Computed values

Ti2MoAl3, (100)-oriented slab, thickness: approx. 8 Å, indexing: ordered cell by DFT (PBEsol) → electronic DOS in a window of about ±0.2 eV centered on the Fermi energy 0.614 states/eV per atom
AuIn in P6_3/mmc, (10-10) surface plane, film thickness 7.4 Å by DFT (PBEsol) (remark: doubtful) → electronic DOS in a window of about ±0.2 eV centered on the Fermi energy 0.467 states/eV per atom
CoPtCu in I4mm by DFT (r2SCAN) → electronic DOS in a window of about ±0.2 eV centered on the Fermi energy 0.578 states/eV per atom, mean magnitude of the group velocity on the Fermi surface 4.485 10⁵ m/s, degree of spin polarisation around E_F -47.50 %, largest local spin magnetic moment μ_spin 2.042 μ_B
Hf3Ru2Pd, (101) film, about 12 Å thick ({310} on the underlying cubic axes), with Os for the outermost Ru by DFT (r2SCAN) → electronic DOS in a window of about ±0.2 eV centered on the Fermi energy 0.628 states/eV per atom
TaPd3 in P2_1/m, (100) surface plane, film thickness 9.5 Å by DFT (PBEsol) → electronic DOS in a window of about ±0.2 eV centered on the Fermi energy 0.603 states/eV per atom
NbRh2Al3, (110) film, about 8 Å thick (on the ordered crystal's own axes), with Ag for the outermost Al by hybrid DFT (HSE06) → electronic DOS in a window of about ±0.2 eV centered on the Fermi energy 0.430 states/eV per atom
ordered W0.5Mo0.5Si0.5Ge1.5 in Cm, (010) surface plane, film thickness 8.2 Å by DFT (PBEsol) → electronic DOS in a window of about ±0.2 eV centered on the Fermi energy 0.609 states/eV per atom
ordered In0.6Ga0.4Te in I4/mmm, (001) surface plane, film thickness 15.0 Å by DFT-LDA → electronic DOS in a window of about ±0.2 eV centered on the Fermi energy 0.482 states/eV per atom
ordered Hf0.25Ti1.75N in Imm2, (010) surface plane, film thickness 10.4 Å by vdW-DF-C09 → electronic DOS in a window of about ±0.2 eV centered on the Fermi energy 0.773 states/eV per atom
face-centered cubic platinum, (110) surface plane, film thickness 9.7 Å by hybrid DFT (HSE06) → electronic DOS in a window of about ±0.2 eV centered on the Fermi energy 1.017 states/eV per atom
CaZnSn, (001)-oriented slab, ~8 Å thick, indexed on the ordered crystal's axes, outermost Ca replaced by La by DFT (r2SCAN) → electronic DOS in a window of about ±0.2 eV centered on the Fermi energy 0.244 states/eV per atom
Y2Sb in P4/nmm, (101) surface plane, film thickness 11.7 Å by hybrid DFT (HSE06) → electronic DOS in a window of about ±0.2 eV centered on the Fermi energy 0.884 states/eV per atom
GdCd3 in P63/mmc, (10-10) surface, 11.4 Å film by hybrid DFT (HSE06) (remark: doubtful) → electronic DOS in a window of about ±0.2 eV centered on the Fermi energy 0.551 states/eV per atom
ScNiSn in F-43m by r²SCAN+rVV10 → electronic DOS in a window of about ±0.2 eV centered on the Fermi energy 0.980 states/eV per atom, mean magnitude of the group velocity on the Fermi surface 3.140 10⁵ m/s
Co5Se8 in F-43m, (001) surface plane, film thickness 9.7 Å by r²SCAN+rVV10 → electronic DOS in a window of about ±0.2 eV centered on the Fermi energy 0.537 states/eV per atom
Zr3As2, (001) film, about 10 Å thick, with Ta for the outermost Zr by DFT (r2SCAN) → electronic DOS in a window of about ±0.2 eV centered on the Fermi energy 0.691 states/eV per atom
uranium dodecaboride in Fm-3m, (001) surface plane, film thickness 11.1 Å by DFT (PBEsol) → electronic DOS in a window of about ±0.2 eV centered on the Fermi energy 0.444 states/eV per atom
Mg3In2Ga in Cmmm, (010) surface plane, film thickness 6.8 Å by DFT (PBEsol) → electronic DOS in a window of about ±0.2 eV centered on the Fermi energy 0.577 states/eV per atom
CuSnSb in P3m1, (11-20) surface plane, film thickness 6.1 Å by DFT (PBEsol) (remark: doubtful) → electronic DOS in a window of about ±0.2 eV centered on the Fermi energy 0.367 states/eV per atom
Zr3N in R-3c by vdW-DF-cx → electronic DOS in a window of about ±0.2 eV centered on the Fermi energy 0.823 states/eV per atom
InBiO2 in R-3m by HISS → electronic DOS in a window of about ±0.2 eV centered on the Fermi energy 0.110 states/eV per atom
Hf3PtAl3Ge2 in P-62m, (10-10) surface plane, film thickness 11.7 Å by HSE12s → electronic DOS in a window of about ±0.2 eV centered on the Fermi energy 0.426 states/eV per atom
HfNbS2Te2 in P2/m, two-dimensional crystal, 2L by DFT (PBEsol) → electronic DOS in a window of about ±0.2 eV centered on the Fermi energy 0.569 states/eV per atom
Zr4WZn3 in P4/mmm by DFT (PBEsol) → electronic DOS in a window of about ±0.2 eV centered on the Fermi energy 0.614 states/eV per atom, Hill-averaged shear modulus G_H 51.11 GPa, Young's modulus E in the Hill approximation 135.0 GPa, elastic stiffness c11 183.5 GPa, elastic stiffness c12 108.3 GPa, elastic stiffness c13 101.2 GPa